With r2SCAN+rVV10, we obtain for ordered Cs0.25Na0.75InTe2 (P4/mcc) a density of 5.33 g/cm³, an energy above competing phases of 8 meV/atom and a cohesive energy of 2.94 eV/atom. With r2SCAN, we obtain for Ho4Si3B8 (P4/mbm) (remark: 4f moments left out) a magnetic moment of 0.00 μB/atom. Calculations on the (105) surface of SrRh2Ge2 (I4/mmm) with r2SCAN yield a work function of 3.16 eV. With r2SCAN, we obtain for Cr2O3 (Pbcn) a density of 5.40 g/cm³, an energy above competing phases of 54 meV/atom and a cohesive energy of 5.48 eV/atom. When Cr2O3 (corundum, R-3c) is measured, the density is 5.25 g/cm³. When Cr2O3 (rhombohedral, R-3c) is measured, the cohesive energy is 5.57 eV per atom (atomization enthalpy at 298 K, thermochemical cycle). Calculations on Mg3Mn2Te5 (Imm2) with r2SCAN yield a shear modulus of 13 GPa and a Young's modulus of 35 GPa. With r2SCAN+rVV10, we obtain for Cs2Cu2SnSe2S2 (C2/c) a magnetic moment of 0.00 μB/atom. With r2SCAN, we obtain for Ag2Pt2Ti2O9 (P-3c1) a volume of 12.1 Å³/atom. With HSE06, we obtain for ordered Cd0.5Zn0.5MnTe2 (P-42m) a computed band gap of 2.52 eV. With the study of adsorption in HSE06+D4 (starting from r2SCAN's structures), we obtain for the (100) surface of rutile (TiO2) (slab: large) an adsorption energy of OH by HSE06+D4 of 2.05 eV. Calculations on Ca2Nb3Ge4 (Pnma) with r2SCAN yield a density of 6.22 g/cm³, an energy above competing phases of 73 meV/atom, a cohesive energy of 4.89 eV/atom and a states at Fermi level of 0.65 per eV per atom. Calculations on V2O5 (Pnma) with HSE06 yield a formation energy of -2.35 eV/atom. When V2O5 (Pmmn) is measured, the formation enthalpy is -1559 kJ/mol, or -2.3076 eV/atom (298 K). With HSE06, we obtain for BaLaMgTaO6 (R3) a computed band gap of 5.86 eV. With r2SCAN, we obtain for Bi2WO6 (P321) a magnetic moment of 0.00 μB/atom. With r2SCAN+rVV10, we obtain for CsTaS3 (Cmc21) a magnetic moment of 0.00 μB/atom. Calculations on CaF2-type NiSi2 (slab: large) with RPBE (remark: +0.10 eV on another face) yield an adsorption energy of H by RPBE of -0.16 eV. Calculations on PtTe (R-3m) with r2SCAN+D4 yield a density of 11.63 g/cm³, an energy above competing phases of -6 meV/atom and a states at Fermi level of 0.44 per eV per atom.